{"compound": "FePt5", "space_group": "P4/mmm", "system": "(110) surface, 7.7 Å film", "method": "r2SCAN meta-GGA", "surface energy σ [J/m^2]": 2.07}
{"compound": "Sn2SiTe3S", "space_group": "Cm", "method": "DFT (PBEsol)", "ΔH_f [eV per atom]": -0.17}
{"compound": "SnCdO3", "space_group": "R32", "system": "Ga substituting for Cd, 1 in 6", "method": "r2SCAN meta-GGA", "lattice constant a [Å]": 5.530, "unit-cell parameter c [Å]": 14.48, "doped-site bond distance d_avg, averaged over the 6 nearest neighbours [Å]": 2.097, "atomic volume change ΔΩ/Ω_0 [%]": -1.651}
{"compound": "SnGe2Si4", "space_group": "Imm2", "system": "neutral Si monovacancy (site 7 of 8), 28-atom cell, from the pure elements", "method": "vdW-DF2", "remark": "doubtful: it includes the strain energy of another functional's geometry", "energy of formation [eV]": 1.14}
{"compound": "spinel In2MgSe4", "system": "neutral Se interstitial, 28-atom cell", "method": "PBEsol+D3(BJ)", "calculated E_gap (HOMO-LUMO) [eV]": 0.111}
{"compound": "CaPtAs", "space_group": "Pmc21", "method": "PET-OMat-S (machine-learned potential)", "V/N [Å³ per atom]": 21.8}
{"compound": "Rh", "space_group": "R-3m", "system": "(0001) surface, 13.1 Å film", "method": "DFT (PBEsol)", "DOS within ~0.2 eV of E_F [states/eV per atom]": 1.699}
{"compound": "Ti3InAl2", "space_group": "P4/mmm", "system": "(101) surface, 8.4 Å film", "method": "DFT (PBEsol)", "surface energy σ [J/m^2]": 1.89}
{"compound": "PdZrHfMg", "space_group": "P4mm", "system": "(1 1 0) surface, 11.5 Å film", "method": "HSE06 hybrid DFT", "work function Φ [eV]": 3.90}
{"compound": "ThCu2P2", "space_group": "P-3m1", "system": "(11-20) surface, 5.9 Å film", "method": "HSE06 hybrid DFT", "calculated band gap [eV]": 0.54}
{"compound": "GaFeCsF6", "space_group": "P312", "system": "(11-20) surface, 8.1 Å film", "method": "HSE06 hybrid DFT", "magnetization M [Bohr magnetons per atom]": 0.44}
{"compound": "Mg3Si2", "space_group": "P43212", "system": "(1 0 0) surface, 10.4 Å film", "method": "r2SCAN meta-GGA", "work function Φ [eV]": 3.57}